rhombohedral PtCu6 in R-3m was studied in PET-MAD-S 1.6 (machine-learned potential), where its formation energy per atom equals -0.03 eV/atom.
monoclinic Ti2TaSiGe5 in C2 was studied in r2SCAN+D3(BJ), where its formation energy per atom equals -0.41 eV/atom.